[M05-2X] CdInGaTe4 [I-4]: calculated direct gap Eg,dir = 4.076 eV
[PBEsol+DMFT] PtTiSSe₃ [P3m1]: calculated band gap = 0.0 eV
[PET-OMat-S (machine-learned potential)] Ge₃Si₁₁ [I4̄m2]: polycrystalline shear modulus in the Voigt-Reuss-Hill approximation = 57.59 GPa, polycrystalline Young's modulus (Hill) = 139.6 GPa, second-order elastic constant C11 = 166.4 GPa, second-order elastic constant C12 = 25.31 GPa, second-order elastic constant C13 = 51.62 GPa, second-order elastic constant C33 = 138.2 GPa
[PBEsol+D3] NaCl-type MgSe, -1.2% uniaxial deformation along [001]: cell volume per atom = 20 Å³ per atom
[r2SCAN] hexagonal Y₂O₃ [P3̄m1], at a pressure of 8 GPa: cell parameter a = 3.617 Å, lattice parameter c = 5.682 Å, density ρ = 5.824 g cm⁻³, nearest-neighbor distance averaged over all atoms = 2.241 Å, average Y-site bond length (7 nearest neighbors) = 2.335 Å [experiment: Y2O3 (cubic, Ia-3) at ambient pressure: density = 5 g/cm³ (theoretical density, X-ray and pycnometer)]
[PBEsol] CuNiMn [I4mm] (remark: doubtful: the cell is unstable against strain in DFT): second-order elastic constant C11 = 171.1 GPa, second-order elastic constant C12 = 209.9 GPa, second-order elastic constant C13 = 145.4 GPa, second-order elastic constant C33 = 220.7 GPa, second-order elastic constant C44 = 115.7 GPa
[r2SCAN] AlTi₅ [Cmmm] (remark: doubtful): intrinsic resistivity at 300 K = 99 μΩ·cm
[WC] Zr₃B₄ [Immm]: density of states within about 0.4 eV of the Fermi energy = 0.450 states/eV per atom
[vdW-DF3-opt2] NiCu₂Y₆Mg₃ [Cmmm], biaxially strained by -0.5% in the (010) plane: density of states within about 0.4 eV of the Fermi energy = 0.860 states/eV per atom
[MACE-MPA-0 (machine-learned potential)] Bi₂Ca₃Ba₃SbH₃ [R32]: lowest optical-branch frequency at the BZ center (negative for an imaginary mode) = 40.35 cm-1
[TPSSh] CdBeSi₂As₄ [I4̄], -1.5% uniaxial deformation along [001]: calculated band gap = 1.7 eV
[PBEsol] CSi₃ [P6̄m2], biaxially strained by +2.25% in the (0001) plane: cell volume per atom = 15 Å³ per atom